1. W2Si [I4/mcm], Va_{W}[0], 24-atom supercell, Si-rich conditions: revTPSS (remark: doubtful: it includes the strain energy of another functional's geometry) E_form 2.11 eV
2. Nb2AuC [R-3m]: r²SCAN a-axis length 3.165 Å, lattice parameter c 20.80 Å
3. BaMg5Ga2 [Immm], Va_{Mg}[0] (9-fold site), 32-atom cell, μ_i = μ_i(pure element): r²SCAN (remark: doubtful) E_form 1.34 eV
4. PtNi4 [I4/m], (110) surface, 4.0 Å film: HSE06 (remark: doubtful: it includes the strain energy of another functional's geometry) surface formation energy 1.77 J/m2